Calculations on the elementary step *WBr → *W + *Br on W(110) with harmonic transition-state theory on optB88-vdW//rev-vdW-DF2 (remark: the same calculation in rev-vdW-DF2 missed its lab check on barriers) yield a decadic logarithm of the forward rate coefficient in s⁻¹ at 200 °C of 9.7, a decadic logarithm of the forward rate coefficient in s⁻¹ at 300 °C of 10.2, a decadic logarithm of the forward rate coefficient in s⁻¹ at 400 °C of 10.5 and a base-10 logarithm of the per-site reverse rate constant in s⁻¹ at 300 °C and unit coverages of 9.3. Calculations on the C_Si–P_Si pair in β-Si3N4 (charge +1, Cs symmetry, local vibrational mode: the highest of 5, mainly a stretch of N-C) with r²SCAN yield a fraction of the mode's kinetic energy localized on the defect's C atom of 0.52, a mode kinetic energy fraction on N at 1.38 Å from the defect's C of 0.20, a mode kinetic energy fraction on N at 1.54 Å from the defect's P of 0.11, a fraction of the mode's kinetic energy localized on the defect's P atom of 0.02, a mode kinetic energy fraction on N at 1.41 Å from the defect C atom (higher value of 2 such neighbors) of 0.02 and a proportion of the vibrational mode's kinetic energy carried by an N neighbour 1.41 Å away from the C of the defect (lesser share of 2 such neighbours) of 0.02. With r2SCAN on r2SCAN+rVV10 geometries, we obtain for an N atom (in C8H25HfN4; bonded to H, 2 C and Hf; donating 2 H bonds to O) of reacted Hf(NMe2)4 (turned into C8H25HfN4 (with H from the slab, on O)) on OH-terminated 4H-SiC(0001) (one OH per surface Si atom) (coverage 1.02 per nm²) (remark: an idealized termination; other products may be lower) a Bader charge on N in the ground state of -1.26 e, a net Bader charge of the core-ionized nitrogen atom, core-hole charge included of -1.26 e and an increase in the adsorbate's Bader electron population with the core hole (an overestimate of the charge transfer) of 0.10. With DD-RSH-CAM + a hydrogenic model with r2SCAN's band mass, we obtain for Sb on Cd's site in wurtzite CdS (space group P63mc) an ε(+/0) − E_v of 2.78 eV and an E_c − ε(+/0) of 0.03 eV. With r²SCAN, we obtain for Pt on Co's site in CoSi2 (space group Fm-3m) a relaxation volume V_rel calculated with a supercell of 192 lattice sites of 9.4 Å³, a nearest defect atom–Si distance of 2.45 Å and a Bader charge of the Pt defect atom of -2.43 e. With r2SCAN+rVV10, we obtain for a neutral Al atom on Ga's site in clean GaN(0001)-2×2 with Ga adatoms, strained by +3.0% in its plane (1.11 nm² cell) a mean length of the Al atom's bonds to the host (in an adatom's place) of 2.45 Å, a mean length of the Al atom's bonds to the host (in the top atomic layer (a site that bears an adatom)) of 2.07 Å, a mean length of the Al atom's bonds to the host (in the top atomic layer (a threefold site)) of 1.87 Å, a mean distance from Al in the third atomic layer to its bonded host neighbours of 1.91 Å and a mean length of the Al atom's bonds to the host (in the fifth atomic layer) of 1.92 Å. Calculations on the reaction hfac* → CHC(CF3)O* + CF3CO* on Rh(211) (hfac: hexafluoroacetylacetonate) with r2SCAN+rVV10//rev-vdW-DF2 (remark: not checked against measurements; the slab's lower magnetic state isn't used) yield a reaction energy at infinite separation of the adsorbed species of 0.05 eV. Calculations on the gas-phase reaction TiCp(NMe2)3 → Ti(NMe2)3 + Cp with a collision-limit estimate on CCSD(T)//PBE0-D3(BJ) (remark: not checked against measurements) yield a log₁₀ of the upper-bound high-pressure-limit rate coefficient in s⁻¹ at 200 °C of -19.2, a log₁₀ of the upper-bound high-pressure-limit rate coefficient in s⁻¹ at 300 °C of -12.3 and a log₁₀ of the upper-bound high-pressure-limit rate coefficient in s⁻¹ at 400 °C of -7.4. With r2SCAN + SOC + Boltzmann transport with a constant relaxation time, we obtain for Ni3Bi2Se2 (space group C2/m, #12) (r2SCAN structure, axes c < b < a) (remark: the same calculation in r2SCAN missed its lab check on Hall coefficients for a constant mean free path) a direction-averaged ordinary low-field Hall coefficient R_H at 295 K (negative for electrons) of -0.317 ×10⁻¹⁰ m³/C. With rev-vdW-DF2//r2SCAN+rVV10, we obtain for the removal of one surface atom as SnCl4(g) on hydroxylated rutile SnO2(110), with 4.7 terminal OH and 4.7 bridging OH per nm², after replacing 7.0 OH per nm² by Cl (1.29 nm² cell) (remark: not checked against measurements; an upper bound; sensitive to the slab's thickness) a lowest removal energy found among the sites, with any ligands supplied by the surface of 4.89 eV. Calculations on the reactant complex of the gas-phase reaction Si(CH3)3(NHSi(CH3)3) + Si(NH2)4 → Si(CH3)3(NH2) + Si(CH3)3(NHSi(NH2)3) (singlet; second reactant: a molecular model of an amino group; surface modeled: silicon nitride) with r2SCAN-D4//ωB97X-D3(BJ) (remark: not checked against measurements) yield an enthalpy at 298 K with respect to the infinitely separated reactants of -27.8 kJ mol⁻¹. Calculations on the aqueous cleavage of the Si-O bond of SiH-O at a corner of the cage Si4O6, whose other corners bear H (a cluster model of hydrogen silsesquioxane) by water (3 further explicit waters, in pure water, associative path) with LC-ωPBE-D3(BJ)/SMD//B3LYP-D4 (remark: this method missed its lab check) yield a ΔG(separated reactants → reactant complex) at 25 °C of 27.4 kJ mol⁻¹, a Gibbs free energy of the first intermediate (adduct) relative to the separated reactants at 25 °C of 20.3 kJ mol⁻¹, a second-intermediate free energy referenced to the free reactants (adduct, 25 °C) of 49.0 kJ mol⁻¹ and a relative free energy of the product complex (PC) at 25 °C, with the sum of the isolated reactants set to zero of -54.8 kJ mol⁻¹. With GGA-PBEsol, we obtain for a Cu self-adatom on Cu(100) with 25 at.% Si in the outermost layer (remark: the same calculation in r2SCAN+rVV10 missed its lab check on metal adatoms; the added element's arrangement is assumed) an adsorption energy referenced to the isolated gas-phase atom (negative if bound) of -3.375 eV. Calculations on a B atom (bonded to 3 Cl, and to O of the surface) of intact adsorbed BCl3 on a-Al2O3 (7.2 F/nm²) (coverage 0.90 per nm²) with r2SCAN+rVV10 (remark: one small patch, and a learned potential made the glass; the surface is metastable, as it has a lower form; partly dissociated, with a bond stretched by over 18%; at best metastable, as a reacted form is lower; a bond of the surface opens) yield a min. B-Cl bond distance of 1.78 Å, a distance from B to its farthest bonded Cl neighbor of 2.08 Å, an adsorbate–substrate bond distance d(B–O) of 1.41 Å and a perpendicular height above the outermost heavy atom of the adsorbate-free substrate of 1.0 Å. With PBEsol on r2SCAN geometries, we obtain for shear displacement of 1/2[1-10] across the (111) slip plane in InP (space group F-43m, #216) (in the shuffle set, with 10×10²⁰ free electrons per cm³) (remark: not checked against measurements) an unstable stacking energy, atoms relaxed laterally as well as along the fault normal of 522 mJ/m². With r2SCAN with semicore states, we obtain for an O atom (bonded to 3 In and 1 Ga at 1.81 to 2.49 Å) in amorphous InGaZnO4 (cooled at 3 K/ps) (defect-free, quenched sample 1) (remark: such values missed their lab check; a learned potential made the glass; the sign means little, as η is near 1) an oxygen-17 quadrupolar coupling C_Q of 3.10 MHz. With a collision-limit estimate on r2SCAN-D4//PBE0-D3(BJ), we obtain for the gas-phase reaction InHCl2 → InHCl + Cl (remark: not checked against measurements) a log₁₀ of the upper-bound high-pressure-limit rate coefficient in s⁻¹ at 200 °C of -24.9, a log₁₀ of the upper-bound high-pressure-limit rate coefficient in s⁻¹ at 300 °C of -17.6 and a log₁₀ of the upper-bound high-pressure-limit rate coefficient in s⁻¹ at 400 °C of -12.5. With ωB97M-V/C-PCM//B3LYP-D4, we obtain for OH⁻-mediated Ga–As bond scission in the GaAs model cluster Ga(OH)2(H2O)-AsH2 in water (3 further explicit waters, etchant at 1 mol/L, an alternative to the lowest path found, hydrolysis) (remark: this method missed its lab check; the metal has fewer neighbors than in many solids, so may react far more easily than its film; the metal may hold too few waters; ωB97M-V's barriers on metals are below measured ones) a Gibbs free energy of activation ΔG‡ at 25 °C for the greatest climb from the reactants or any previously reached minimum of 140.3 kJ mol⁻¹. With ωB97X-D3(BJ), we obtain for gaseous VCp⁺ (quartet, cation of: (cyclopentadienyl)vanadium) a Hirshfeld charge q(V) of 0.77 e, a q_Hirshfeld(Cp) of 0.23 e, a spin population (Hirshfeld) of the vanadium atom of 2.87 and a Hirshfeld spin on Cp of 0.14. With r2SCAN + SOC, we obtain for La4B2CI5 (space group C2/m, #12) (r2SCAN structure, axes b < c < a) (remark: without dispersion, so weakly bound layers or chains may lie too far apart) an average carrier speed at the Fermi level of 5.32 ×10⁵ m/s. Calculations on atomic C adlayer on Al/Rh-terminated RhAl(110) (1.01 nm² cell) with rev-vdW-DF2 (remark: not checked against measurements) yield an adlayer formation energy per adsorbate at 1.0/nm², with gaseous CH4 and H2 as reference states of 2.84 eV, an adlayer formation energy per adsorbate at 4.0/nm², with gaseous CH4 and H2 as reference states of 2.97 eV and an adlayer formation energy per adsorbate at 5.9/nm², with gaseous CH4 and H2 as reference states of 3.20 eV. Calculations on a •N≡Si2Ga center near the Si3N4 interface with polar GaN surfaces (1.1 Å into the amorphous Si3N4 from interface 1, the Ga face, (0001), of GaN against Si3N4, total charge 0, reaction: N• + H2 → N-H + H) with LC-ωPBE (remark: one path at one site in one model; the released atom ends up bonded, not free; an end point may not be fully relaxed; more than one step, with one saddle converged; not checked against measurements) yield an E_a,fwd of 0.17 eV. With rev-vdW-DF2, we obtain for the surface reaction NH3_ads + Cl_ads → NH2_ads + HCl_ads on Al-terminated θ-CuAl2(001) (remark: not checked against measurements) a reaction energy at infinite separation of the adsorbed species of 1.05 eV. With RPBE on rescaled rev-vdW-DF2 geometries, we obtain for one Br atom filling a single Sc vacancy 2.6 Å beneath the Al/Sc-terminated (111) facet of Al3Sc (Br relaxes off the site) (remark: the same calculation in rev-vdW-DF2 missed its lab check on pure metals) a ΔE for host + HBr(g) → host with Br replacing one Sc + ½ H2(g) + Sc(s) of 3.53 eV and a solute segregation energy (zero at the corresponding site 4.9 Å deep, negative where this site is more stable) of -1.36 eV.